Within r2SCAN meta-GGA, a tantalum-for-copper substitution (Ta(Cu)) in tetragonal calcium copper oxide (CaCuO2) (space group P4/mmm) (site fraction 1/8) is found to have a mean density of states in a window of roughly ±0.4 eV centred on EF of 0.195 states/eV per atom. A neutral missing phosphorus atom (v(P)) in rock salt AmP (32-atom supercell) was studied in DFT (PBEsol), where its avg. 1NN radial relaxation around the defect (+ outward, − inward) equals 0.035 Å and its maximum host-atom displacement equals 0.035 Å. Within r2SCAN+rVV10, neutral antisite germanium on the tellurium sublattice (Ge(Te)) (site 2 of 3) in monoclinic Ge4SeTe3 (space group Cm) (32-atom supercell) is found to have a theoretical widest DOS gap near the Fermi level EF of 0.247 eV and a theoretical HOMO-LUMO gap of 0.000 eV. Ag4Sn3Se8 (space group R-3m) was studied in DFT (PBEsol), where its mean density of states in a window of roughly ±0.4 eV centred on EF equals 0.305 states/eV per atom. An indium-for-mercury substitution (In(Hg)) in spinel HgCr2O4 (site fraction 1/4) was studied in vdW-DF-cx (remark: doubtful: the moment doesn't fit the electron count, so bands are partly filled on this k-mesh), where its total spin moment ms of the cell equals 24.26 μ_B and its largest local magnetic moment (spin contribution) equals 2.884 μ_B. The (100) face of orthorhombic ZrAu3 intermetallic (space group Pmmn) (4.8 Å thin film) was studied in r2SCAN+SOC, where its WF equals 4.6 eV. Cl substituting for Br in TiOBr (space group Pmmn) (1 in 8) was studied in MACE-MPA-0 (machine-learned potential) (remark: doubtful: it includes the strain energy of another functional's geometry), where its energy of substitution equals -0.5 eV. Within DFT-LDA, the (101) face of tetragonal YNi2Cu4 intermetallic (space group I4/mmm) (3.8 Å thin film) is found to have a WF of 5.0 eV. Within WC, a neutral missing niobium atom (v(Nb)) in cubic magnesium aluminum niobium oxide (Mg4AlNbO8) (space group F-43m) (56-atom supercell) is found to have a theoretical widest DOS gap near the Fermi level EF of 3.264 eV and a theoretical HOMO-LUMO gap of 0.000 eV. A germanium-for-boron substitution (Ge(B)) (site 2 of 2) in monoclinic Ba5B4O10F2 (space group C2/c) (site fraction 1/8) was studied in DFT-LDA, where its total spin moment ms of the cell equals 1 μ_B and its largest local magnetic moment (spin contribution) equals 0.256 μ_B. A neutral missing copper atom (v(Cu)) (site 2 of 2) in tetragonal titanium copper sulfide (TiCu3S4) (space group I-42m) (supercell size: 32 atoms, reference: pure elements) was studied in r2SCAN meta-GGA, where its E_f equals 1.5 eV. Within MN15-L, rhombohedral iron thallium oxide (FeTlO3) (space group R-3) (remark: not the ground state) is found to have a theoretical band gap of 0.0 eV. trigonal Sc3GeS2 (space group P-3m1) was studied in DFT (PBEsol), where its mean density of states in a window of roughly ±0.4 eV centred on EF equals 0.472 states/eV per atom, its Hill shear modulus equals 53.69 GPa, its VRH Young's modulus equals 135.4 GPa, its elastic modulus C11 equals 155.3 GPa, its elastic modulus C12 equals 54.15 GPa and its elastic modulus C13 equals 71.23 GPa. Within HSE06 hybrid DFT, monoclinic gallium niobium oxide (GaNbO4) (space group P2/c) is found to have a theoretical band gap of 4.8 eV. Within r2SCAN+D4, the (100) face of tetragonal LaInOSe2 (space group P4/nmm) (8.2 Å thin film) (remark: doubtful: it includes the strain energy of another functional's geometry) is found to have a surface energy γ of 0.6 J m⁻². Within r2SCAN meta-GGA, orthorhombic yttrium indium nitride (Y2InN) (space group Cmcm) is found to have a mean density of states in a window of roughly ±0.2 eV centred on EF of 0.675 states/eV per atom. The (100) face of tetragonal niobium palladium silicide (Nb2PdSi2) (space group P4/mbm) (12.8 Å thin film) was studied in DFT (PBEsol), where its WF equals 3.9 eV. Within r2SCAN meta-GGA, the (0001) face of hexagonal francium arsenide (Fr3As) (space group P63/mmc) (11.3 Å thin film) is found to have an avg. NN distance rNN of 3.822 Å, a vertical distance between the film's topmost and bottommost nuclei of 9.834 Å and a minimum nearest-neighbour distance of 3.748 Å. Within HSE06 hybrid DFT, the (110) surface of TaRu5Si4 (space group P4/mmm) (8.2 Å film) (remark: doubtful: it includes the strain energy of another functional's geometry) is found to have a surface energy γ of 2.2 J m⁻². A silicon-for-oxygen substitution (Si(O)) in scheelite-type BaMoO4 (site fraction 1/16) was studied in r2SCAN meta-GGA, where its energy of substitution equals 7.2 eV. Within PET-OMat-S (machine-learned potential), a palladium-for-platinum substitution (Pd(Pt)) (4-fold site) in tetragonal Ba2Pt3AuGa4 intermetallic (space group P-4m2) (site fraction 1/12) is found to have an energy of substitution of 0.1 eV. A copper-for-zinc substitution (Cu(Zn)) in cubic magnesium thallium zinc fluoride (MgTl2ZnF6) (space group Fm-3m) (site fraction 1/4) was studied in r2SCAN meta-GGA, where its total spin moment ms of the cell equals 1 μ_B and its largest local magnetic moment (spin contribution) equals 0.804 μ_B. Within r2SCAN meta-GGA, neutral antisite copper on the aluminum sublattice (Cu(Al)) (site 2 of 3) in orthorhombic IrNiCu2Al4 intermetallic (space group Cmm2) (32-atom supercell) is found to have an avg. 1NN radial relaxation around the defect (+ outward, − inward) of 0.002 Å and a maximum host-atom displacement of 0.137 Å. Within HSE12s, tetragonal strontium silver copper phosphide (Sr2AgCu3P4) (space group P-4m2) is found to have a mean density of states in a window of roughly ±0.4 eV centred on EF of 0.283 states/eV per atom.